Computed values

Compound  Space group  System  Functional  Longitudinal modulus, as AMSET was given it [GPa]
TiGe2O6  C2/c  -  strained cells' stresses (r2SCAN)  168
MgCu2SiSe3S  #8  -  strained cells' stresses (r2SCAN)  107
BeZn3Te4  #215  temperature: 900, carriers: electrons, doping: 19  strained cells' stresses (r2SCAN+rVV10)  92
InCd2AgS4  #31  temperature: 600, bands: hse06, carriers: holes, doping: 19  strained cells' stresses (r2SCAN+rVV10)  82
GaAgTeSe  #9  -  strained cells' stresses (r2SCAN+rVV10)  77
YScSe3  Cmcm  -  strained cells' stresses (r2SCAN+rVV10)  124
SnMgCu2S4  #121  -  strained cells' stresses (r2SCAN+rVV10)  109
CuAu-I AlInAs2  -  -  strained cells' stresses (r2SCAN+rVV10)  116
Be2GeSiP4  #82  -  strained cells' stresses (r2SCAN)  191
HgZn4Se5  R3m  -  strained cells' stresses (r2SCAN+rVV10)  97
MgSnAsP  I212121  -  strained cells' stresses (r2SCAN)  95
Y2TeSe2  Immm  -  strained cells' stresses (r2SCAN)  74
Ga3InO6  #146  temperature: 900, bands: hse06, carriers: electrons, doping: 19  strained cells' stresses (r2SCAN)  331
ZnNa2SiTe4  #121  -  strained cells' stresses (r2SCAN+rVV10)  42
ZnMg3S4  #215  -  strained cells' stresses (r2SCAN+rVV10)  96
PtZnNa2O4  #10  -  strained cells' stresses (r2SCAN)  202
MgSiAsP  #9  temperature: 600, bands: hse06, carriers: electrons, doping: 19  strained cells' stresses (r2SCAN)  119
CdBeSe2  I-42d  temperature: 300, bands: hse06, carriers: holes, doping: 19  strained cells' stresses (r2SCAN+rVV10)  105
Cd2Si2SbAs3  #5  -  strained cells' stresses (r2SCAN)  105
SnBaS2  #14  -  strained cells' stresses (r2SCAN+rVV10)  56
NaZn2GaTe4  I-42m  temperature: 300, bands: hse06, carriers: holes, doping: 19  strained cells' stresses (r2SCAN)  54
Sr3IrC3N3  #176  -  strained cells' stresses (r2SCAN)  95
Cu4GeO4  #86  -  strained cells' stresses (r2SCAN)  116
NaMg(SO4)F·2H2O  #11  -  strained cells' stresses (r2SCAN)  81
ZnCd4Se5  #160  -  strained cells' stresses (r2SCAN)  75
Bi2OSe2  P4/nmm  temperature: 600, carriers: electrons, doping: 19  strained cells' stresses (r2SCAN+rVV10)  98
Cd4TeSeS2  I-42m  -  strained cells' stresses (r2SCAN+rVV10)  74
ZnSe  #180  -  strained cells' stresses (r2SCAN+rVV10)  125
Zn3MgTe4  #121  temperature: 300, bands: hse06, carriers: electrons, doping: 18  strained cells' stresses (r2SCAN)  75
Cd2TeSe  P-4m2  -  strained cells' stresses (r2SCAN+rVV10)  66
CdCu2SiSe4  #31  -  strained cells' stresses (r2SCAN+rVV10)  103
InKTe2  #140  -  strained cells' stresses (r2SCAN+rVV10)  40